r²SCAN+rVV10 run on isobutene adsorbed on α-cristobalite SiO2(101) with 4.9 single silanols per nm², coverage 0.61 per nm², intact (remark: this method missed its lab check) finished: adsorption energy, defined as E(adsorbate/surface) − E(surface) − E(free adsorbate) = -0.53 eV
RPBE-D3//r²SCAN+rVV10 run on clean alpha-phase Al2O3(0001) substrate after BH3 adsorption, coverage 0.73 per nm², intact (remark: not checked against measurements; counts from the monomer, though the vapour can be largely dimers) finished: adsorption energy, defined as E(adsorbate/surface) − E(surface) − E(free adsorbate) = -1.80 eV
rev-vdW-DF2//r²SCAN+rVV10 run on BF3 on CH3-terminated Si(111), all top-layer Si dangling bonds capped by CH3, coverage 0.87 per nm², intact (remark: not checked against measurements; at best metastable, as a reacted form is lower in r2SCAN+rVV10) finished: adsorption energy, defined as E(adsorbate/surface) − E(surface) − E(free adsorbate) = -0.16 eV
rev-vdW-DF2//r²SCAN+rVV10 run on Hf(NMe2)4 adsorbed on fluorinated monoclinic HfO2(001), with 7.6 bridging F per nm², coverage 0.95 per nm², intact (remark: not checked against measurements; one of several forms of this termination; the surface is metastable, as it has a lower form) finished: adsorption energy, defined as E(adsorbate/surface) − E(surface) − E(free adsorbate) = -2.82 eV